A surface O atom (bonded to H and 2 Al; donating an H bond to Cl; 2.4 Å below the adsorbate-free surface's top heavy atom) beside reacted SiMe3Cl (split into C3H9Si (on O) and Cl (with no bond to the surface)) on amorphous Al2O3 surface with OH at an areal density of 7.2 nm⁻² (surface coverage 0.90 nm⁻²) was studied in PBEsol ΔSCF on r²SCAN+rVV10 geometries (remark: its lab check passed, but had no case like this; one small patch, and a learned potential made the glass; the surface is metastable, as it has a lower form; other products may be lower), where its core-level O 1s binding energy (from the vacuum level of the adsorbate-free surface, calibrated to one measured line) equals 538.03 eV and its core-level O 1s binding-energy shift (relative to the substrate's own line) equals 1.99 eV.